First-principles data

r2SCAN with HSE06's shift predicts that amorphous La0.67Hf0.25Ta0.08Ox (remark: a learned potential made the glass) has a calculated band gap energy by the Tauc method of 5.09 eV and a RI at 633 nm of 2.086. r2SCAN with HSE06's shift gives amorphous hafnium oxynitride (HfO1.687N0.209) (remark: a learned potential made the glass) a calculated band gap energy by the Tauc method of 4.33 eV and a RI at 633 nm of 2.176. r2SCAN with HSE06's shift gives amorphous Ge–Sb–P–Te (16 at.% Ge, 18 at.% Sb, 15 at.% P and 51 at.% Te) (remark: a learned potential made the glass; this method failed a lab check: Tauc gap, between like materials) a calculated band gap energy by the Tauc method of 0.569 eV. r2SCAN with HSE06's shift predicts that amorphous Ag–Si–Sb–Se (5 at.% Ag, 14 at.% Si, 19 at.% Sb and 62 at.% Se) (remark: a learned potential made the glass; this method failed a lab check: Tauc gap, between like materials) has a calculated band gap energy by the Tauc method of 1.64 eV. r2SCAN with HSE06's shift predicts that amorphous Zr-Hf-O (cation ratio Zr:Hf = 92:8) (remark: a learned potential made the glass) has a calculated band gap energy by the Tauc method of 5.05 eV and a RI at 633 nm of 2.210. r2SCAN with HSE06's shift gives amorphous silicon yttrium calcium oxynitride (Si0.64Y0.31Ca0.05O0.584N0.807) (remark: a learned potential made the glass) a calculated band gap energy by the Tauc method of 4.35 eV and a RI at 633 nm of 1.995. r2SCAN with HSE06's shift gives amorphous SiBOx (Si:B = 94:6) (remark: a learned potential made the glass) a calculated band gap energy by the Tauc method of 8.22 eV and a RI at 633 nm of 1.462. r2SCAN with HSE06's shift predicts that amorphous Ge–Te (37 at.% Ge and 63 at.% Te) (remark: a learned potential made the glass; this method failed a lab check: Tauc gap, between like materials) has a calculated band gap energy by the Tauc method of 0.468 eV. r2SCAN with HSE06's shift gives amorphous Sb29Ge8Se53Te10 (remark: a learned potential made the glass; this method failed a lab check: Tauc gap, between like materials) a calculated band gap energy by the Tauc method of 1.34 eV. r2SCAN with HSE06's shift gives amorphous Zr84Ti16 oxide (remark: a learned potential made the glass) a calculated band gap energy by the Tauc method of 4.33 eV and a RI at 633 nm of 2.227. r2SCAN with HSE06's shift gives amorphous lanthanum silicon zirconium oxynitride (La0.55Si0.24Zr0.21O0.792N0.622) (remark: a learned potential made the glass) a calculated band gap energy by the Tauc method of 3.36 eV and a RI at 633 nm of 2.281. r2SCAN with HSE06's shift predicts that amorphous Si0.62P0.3Y0.08Ox (remark: a learned potential made the glass) has a calculated band gap energy by the Tauc method of 7.15 eV and a RI at 633 nm of 1.508. r2SCAN with HSE06's shift predicts that amorphous silicon aluminum boron oxynitride (Si0.72Al0.17B0.11O0.911N0.633) (remark: a learned potential made the glass) has a calculated band gap energy by the Tauc method of 4.99 eV and a RI at 633 nm of 1.730. r2SCAN with HSE06's shift gives amorphous Ge11Si5Te63Se21 (remark: a learned potential made the glass; this method failed a lab check: Tauc gap, between like materials) a calculated band gap energy by the Tauc method of 0.738 eV. r2SCAN with HSE06's shift gives amorphous hafnium aluminum oxynitride (Hf0.64Al0.36O1.301N0.346) (remark: a learned potential made the glass) a calculated band gap energy by the Tauc method of 4.23 eV and a RI at 633 nm of 2.113. r2SCAN with HSE06's shift gives amorphous silicon strontium oxynitride (Si0.75Sr0.25O0.433N0.878) (remark: a learned potential made the glass) a calculated band gap energy by the Tauc method of 4.55 eV and a RI at 633 nm of 1.875.